Crystal; Case; Theory; Remark; Shortest distance from the molecule's S to the surface's Hf [Å]; q_Bader of the adsorbed molecule [e]
amorphous HfO2 with 6.7 OH per 100 Å² of surface; butanethiol adsorbed, 1.19 nm² cell; r2SCAN+rVV10; one patch of a glass that a learned potential made; 2.97; 0.04